Simulation summary

Task: estimate the r²SCAN result for the point defect O_i in bixbyite indium oxide in #206 (charge +2) (remark: such values missed their lab check, which had only other elements).
Answer: In 3d binding energy shift relative to defect-free bulk in the initial-state approximation (single atom 3.7 Å from the defect centre) 0.94 eV and In 3d binding energy shift relative to defect-free bulk in the initial-state approximation (single atom 4.3 Å from the defect centre) 0.96 eV

Q: What does r²SCAN give for W_In-O_i in IGZO (InGaZnO4) in #10 (Ga and Zn ordered in rows, charge +3, on the In site with 6 O at 2.17 to 2.23 Å and the O site with 1 Ga at 1.94 Å and 3 In at 2.21 to 2.23 Å) (remark: such values missed their lab check, which had only other elements)?
A: The In 3d binding energy shift relative to defect-free bulk in the initial-state approximation (single atom 3.1 Å from the defect centre) is 0.89 eV, the In 3d binding energy shift relative to defect-free bulk in the initial-state approximation (single atom 3.2 Å from the defect centre) is 0.94 eV, the initial-state Zn 2p ΔBE referenced to the defect-free host (1 atom, distance to defect center 3.3 Å, algebraic minimum over 2 nonequivalent sites at that distance) is 0.85 eV, the Zn 2p BE(defective) − BE(pristine), initial state only, single atom, higher-valued of 2 kinds of site at 3.3 Å from the defect centre is 1.00 eV, the Ga 2p binding energy shift relative to defect-free bulk in the initial-state approximation (single atom 3.3 Å from the defect centre) is 1.01 eV and the In 3d binding energy shift relative to defect-free bulk in the initial-state approximation (single atom 3.4 Å from the defect centre) is 1.17 eV.